First-principles data

## Fm-3m Al(111) on P63/mmc Ru(0001)
r²SCAN+rVV10 results
ideal work of separation: 4.42 J/m2
d_min (film–substrate): 2.42 Å
contact potential difference (CPD): -1.03 eV

## Cr(110)/WSe2 monolayer
r²SCAN+rVV10 results
W_ad (unrelaxed): 1.44 J/m2
interface distance d: 2.35 Å
work function Φ of the contact: 4.86 eV
vacuum-level shift ΔE_vac upon sheet adsorption: -0.692 eV

## rosiaite-type SrSb2O6
DFT-r2SCAN results
rigidity modulus: 50 GPa
modulus of elasticity in tension: 130 GPa

## CsCl(110)/BeS(100) interface, fit 2
r²SCAN+rVV10 with HSE06 band edges results
barrier height for holes going from CsCl to BeS: -1.01 eV
barrier height for electrons going from BeS to CsCl: 1.50 eV

## 2L-NiSe
r²SCAN+rVV10 results
normal stiffness: 106 GPa/nm
shear stiffness: 22.6 GPa/nm
gap between the layers' outermost nuclei: 2.83 Å

## Pd(111)/HfSiO4(101) stack
r²SCAN+rVV10 results
interface spacing: 2.28 Å

## TiNiCu [I4mm]
DFT-r2SCAN results
compression modulus: 175 GPa

## film of TaB2(10-11) on GaPO4(0001)
r²SCAN+rVV10 results
d_min (film–substrate): 2.03 Å

## R-3 MnTiO3(0001) on R-3m TlBiTe2(0001)
r²SCAN+rVV10 with HSE06 band edges results
barrier height for holes going from MnTiO3 to TlBiTe2: -1.34 eV
barrier height for electrons going from TlBiTe2 to MnTiO3: 1.82 eV

## 2D heterostructure HfS2/BiI3
r²SCAN+rVV10 with HSE06 band edges results
barrier height for electrons going from BiI3 to HfS2: -0.223 eV

## (111)-oriented pyrochlore In2Ge2O7 surface
DFT-r2SCAN results
remark: may be polar
surface formation energy: 1.65 J/m2

## I41/amd YSi2(001) on Pa-3 RuSe2(100)
r²SCAN+rVV10 with HSE06 band edges results
remark: this method failed a lab check: a barrier's change between two metals on one substrate
n-type SBH: -0.109 eV
p-type SBH: 1.34 eV

## film of Ti(0001) on MgNb2O6(010), fit 2
r²SCAN+rVV10 results
d_min (film–substrate): 1.95 Å
interface dipole: 0.641 eV

## a-SiO2/(Ac,Be)O_x/a-HfO2 (Ac:Be = 75:25 in the interlayer)
DFT-r2SCAN results
remark: a learned potential made the glass
threshold voltage shift ΔV_th: -0.447 V
Δt (thickness added to the stack): 2.73 Å
formation energy E_f per cation (crystalline oxide reference): -0.512 eV

## Pnma Nd2S3(101) on F-43m GaAs(110)
r²SCAN+rVV10 with HSE06 band edges results
remark: 4f levels left out
barrier height for holes going from Nd2S3 to GaAs: -0.643 eV
barrier height for electrons going from GaAs to Nd2S3: -0.519 eV

## film of Sr4P2O(001) on AlF3(10-14), fit 3
r²SCAN+rVV10 results
ideal work of separation: 0.922 J/m2
d_min (film–substrate): 2.22 Å
interface dipole: -4.00 eV